DFT results

When CsThI2Cl3 [Imma] is calculated with DFT-HSE06, the calculated band gap is 4.15 eV. We ran DFT-r2SCAN on UB [Amm2] and found that its density is 15.53 g/cm³, its energy above competing phases is 61 meV/atom, its cohesive energy is 6.21 eV/atom and its states at Fermi level is 1.01 per eV per atom. We ran r2SCAN+U on CsNiAsO4 [R-3] and found that its density is 4.75 g/cm³ and its energy above competing phases is -31 meV/atom. We ran DFT-r2SCAN on ZrTa3N2 [Pc] and found that its density is 13.24 g/cm³, its energy above competing phases is 50 meV/atom, its cohesive energy is 7.64 eV/atom and its states at Fermi level is 0.31 per eV per atom. When ScPtAuIn [F-43m] is calculated with DFT-PBE, the volume is 18.8 Å³/atom. When Be2NiS3 [P42/mmc] is calculated with DFT-HSE06, the calculated least direct gap is 2.89 eV. When Ba10N5BrCl4 [R-3m] is calculated with r2SCAN+rVV10, the calculated band gap is 1.18 eV. When HoTa4C5 [R-3m] is calculated with DFT-PBE, the formation energy is -0.57 eV/atom. When BaBeSiO4 [Cm] is calculated with DFT-r2SCAN, the volume is 13.7 Å³/atom. When K2TlBiF6 [P21] is calculated with r2SCAN+rVV10, the net magnetic moment is 0.00 μB/atom. We ran DFT-r2SCAN on Ra2SI2 [P-3m1] and found that its density is 5.13 g/cm³, its energy above competing phases is 97 meV/atom and its cohesive energy is 3.73 eV/atom. When antiperovskite Cr3GaN [Pm-3m] (spin polarization neglected) is calculated with DFT-r2SCAN, the density is 7.29 g/cm³, the cohesive energy is 3.73 eV/atom and the states at Fermi level is 0.991 per eV per atom. We ran DFT-PBE on HfTaN2 [P63/mmc] and found that its volume is 11.2 Å³/atom. We ran r2SCAN+U on MnFeO3(OH) [P21] and found that its largest atomic moment is 3.90 μB, its magnetisation is 0.00 T and its lead of parallel spins over the best other order is -50 meV per magnetic atom. We ran DFT-r2SCAN on Si2O(BO3)2 [Cm] and found that its calculated band gap is 6.51 eV. When Sc5Re2O12 [C2/m] is calculated with DFT-PBE, the largest atomic moment is 0.19 μB, the magnetisation is 0.00 T and the lead of parallel spins over the best other order is -5 meV per magnetic atom.